Calculations on AlNiCa2O5 (Ima2) with PBE+U yield a highest spin magnetic moment among all atomic sites of 1.490 μ_B.

With r2SCAN meta-GGA, we obtain for SnCoO3 (R-3) (remark: not the ground state) a highest spin magnetic moment among all atomic sites of 2.678 μ_B.

Calculations on SnMnCl6 (R3) ((0001)-plane biaxial strain: +2%) with rev-vdW-DF2 yield a highest spin magnetic moment among all atomic sites of 4.405 μ_B, a strain energy per atom of 2.775 meV atom⁻¹ and an average of the two in-plane principal stresses (tension taken as positive) of 1.079 GPa.

Calculations on TiHfNi2O6 (R3) ((0001)-plane biaxial strain: -0.8%) with r2SCAN meta-GGA yield a highest spin magnetic moment among all atomic sites of 1.660 μ_B.

Calculations on Ag3V2Ti4O13 (C2/m) with r2SCAN meta-GGA yield a highest spin magnetic moment among all atomic sites of 1.430 μ_B.

Calculations on beta-VSO5 (Pnma) with r2SCAN meta-GGA yield a highest spin magnetic moment among all atomic sites of 1.080 μ_B.

Calculations on SnVS2Se2 (P3m1) with rev-vdW-DF2 yield a highest spin magnetic moment among all atomic sites of 1.123 μ_B.

With r2SCAN meta-GGA, we obtain for FeCo2Cs5O6 (I-42d) a highest spin magnetic moment among all atomic sites of 3.810 μ_B.

With DFT (PBE), we obtain for a sheet of NiCl2 (+2.4% biaxial strain in its plane) a highest spin magnetic moment among all atomic sites of 1.468 μ_B, a strain energy per atom of 7.882 meV atom⁻¹ and a mean normal membrane stress (tension positive) of 1.421 N/m.

Calculations on Zn2CuO3 (Cm) with DFT (PBEsol) yield a highest spin magnetic moment among all atomic sites of 0.255 μ_B.

With DFT (PBEsol), we obtain for BiTiSc2O6 (R3) a highest spin magnetic moment among all atomic sites of 0.295 μ_B.

With WC, we obtain for MnS (R-3m) (uniaxial strain ε = +1.6% along [0001]) a highest spin magnetic moment among all atomic sites of 4.112 μ_B, a strain energy per atom of 1.277 meV atom⁻¹ and an applied uniaxial stress (σ > 0 for tension) of 1.575 GPa. As measured, unstrained MnS (α, Fm-3m) has an ordered moment of 5 μB (for Mn, 4.2 K).

With AM05, we obtain for Rb2LiFeF6 (P-3m1) a highest spin magnetic moment among all atomic sites of 4.108 μ_B.

With r2SCAN meta-GGA, we obtain for SrMnGe2O7 (Cmcm) a highest spin magnetic moment among all atomic sites of 2.520 μ_B.

With DFT (PBE), we obtain for PdV4As (P4/mcc) a highest spin magnetic moment among all atomic sites of 0.000 μ_B.

Calculations on MnP-type FeP (Pnma) ((001)-plane biaxial strain: +4.5%) with DFT (PBEsol) yield a highest spin magnetic moment among all atomic sites of 0.693 μ_B, a strain energy per atom of 52.72 meV atom⁻¹ and an average of the two in-plane principal stresses (tension taken as positive) of 15.83 GPa. Measurements on unstrained FeP (Pnma) find an ordered moment of 0.37 μB (for Fe, 4.2 K, Fe II site).

With PBE+U, we obtain for Gd2CuGe2O8 (Cm) a highest spin magnetic moment among all atomic sites of 6.840 μ_B.

With r2SCAN meta-GGA, we obtain for Co3BAsO7 (Cm) a highest spin magnetic moment among all atomic sites of 2.690 μ_B.

Calculations on Na4InFe3O8 (C2/m) with PBE+U yield a highest spin magnetic moment among all atomic sites of 4.290 μ_B.

With PBE+U, we obtain for FeMn3F8 (P2/m) a highest spin magnetic moment among all atomic sites of 4.664 μ_B.

With PBE+U, we obtain for EuRhP (P213) a highest spin magnetic moment among all atomic sites of 6.710 μ_B.

Calculations on CrAgSSe (R3m) with DFT (PBE) yield a highest spin magnetic moment among all atomic sites of 2.760 μ_B and a hole effective mass (harmonic mean over directions) of 1.815 m_0.

Calculations on In2Cr2Ga2O9 (Pbam) with PBE+U yield a highest spin magnetic moment among all atomic sites of 2.930 μ_B.

With HSE06 hybrid DFT, we obtain for Mn2Sc2N3Cl3 (P-6m2) a highest spin magnetic moment among all atomic sites of 3.902 μ_B.

Calculations on EuCo9Ge4 (I4/mcm) with PBE+U yield a highest spin magnetic moment among all atomic sites of 6.710 μ_B.

With r2SCAN meta-GGA, we obtain for SnRuSr2O6 (I4/m) (at p = 2.5 GPa) a highest spin magnetic moment among all atomic sites of 1.143 μ_B.

Calculations on MnMgSeTe (Pm) (uniaxial strain ε = +2% along [001]) with DFT (PBE) yield a highest spin magnetic moment among all atomic sites of 4.627 μ_B.

With DFT (PBEsol), we obtain for Zn4CuMgO6 (P3m1) (lattice parameters set to MgCdZn4O6 values) a highest spin magnetic moment among all atomic sites of 0.074 μ_B.

With r2SCAN meta-GGA, we obtain for MnTiCa2O6 (P4/mmm) (remark: not the ground state) a highest spin magnetic moment among all atomic sites of 2.375 μ_B.

With PBE+U, we obtain for NiMnK14O9 (P3) a highest spin magnetic moment among all atomic sites of 4.530 μ_B.

Calculations on SnFeCu2S4 (Fmm2) ([010]–[100] shear strain: +2.25%) with DFT (PBEsol) yield a highest spin magnetic moment among all atomic sites of 2.827 μ_B, a strain energy per atom of 0.454 meV atom⁻¹ and a tangential stress of 0.338 GPa.

Calculations on NiCoMo4 (R-3m) (at p = 3 GPa) with DFT (PBE) (remark: doubtful) yield a highest spin magnetic moment among all atomic sites of 0.000 μ_B.